DFT results

| Compound | Functional | Remark | Migration barrier of the pair of substitutional W and a vacancy on Rh sites (along [1-10]) [eV] | Migration barrier of the pair of substitutional W and a vacancy on Rh sites (along [11-1]) [eV] | Migration barrier of the W interstitial or interstitialcy (along [1-10]) [eV] | Migration barrier of the W interstitial or interstitialcy (along [11-1]) [eV] |
|---|---|---|---|---|---|---|
| W diffusion along the Σ3 (112)[1-10] symmetric tilt grain boundary in fcc Rh | RPBE | the same calculation in r2SCAN missed its lab check | 1.34 | 1.33 | 0.74 | 0.74 |